Compound & Space group & System & Method & Energy relative to the ordered I$\bar{4}$2d structure [meV atom⁻¹] \\
\hline
tetragonal LiAlO$_{2}$ & I$\bar{4}$2d, no. 122 & I$\bar{4}$-ordered & rigid-ion Morse (force field) & 0.000 \\